{"compound": "initially bare InP(110), after adsorbing 0.7 HCl per nm²", "system": "1.47 nm² cell", "method": "r2SCAN+rVV10", "remark": "from a provisional projection", "ICOHP_avg,before of retained P–In back bonds for surface P that ends up bonded to 1 added H [eV]": -4.80, "post-modification mean ICOHP of surviving back bonds to In at surface P bonded to 1 added H [eV]": -4.25}
{"compound": "initially bare (111)-oriented bixbyite In2O3 after a surface uptake of 10.1 × 10¹⁴ H atoms/cm²", "system": "surface unit cell of 1.78 nm²", "method": "r2SCAN+rVV10", "remark": "a rebuilt layer, which a real surface needn't reach; electrons probably enter the slab's conduction band, so it's sensitive to the cell and method; from a provisional projection", "ICOHP_avg,before of retained O–In back bonds for surface O that ends up bonded to 1 added H [eV]": -3.75, "post-modification mean ICOHP of surviving back bonds to In at surface O bonded to 1 added H [eV]": -2.99}